First-principles data

formula, symmetry, system, theory, N↑ − N↓ in the atom's Voronoi cell [electrons]
monoclinic HfO2, P21/c, "Zr on Hf's site next to interstitial N, charge +2, spin 1/2, about C1 symmetry, nucleus: Hf with 7 O at 2.02 to 2.24 Å and 1 N at 2.59 Å, 2.59 Å from the atom with the most spin", PBEsol on HSE06 geometries, 0.004
4H-SiC, -, "vanadium substitutional on Si complexed with a Ge substitutional on Si, 4H polytype, charge 0, spin 1/2, on the hexagonal site of Si and the quasi-cubic site of Si, about Cs symmetry, nucleus: Si with 4 C at 1.86 to 1.90 Å, 3.15 Å from the atom with the most spin, mean of 2 alike", DD-PBE0 on HSE06 geometries, 0.008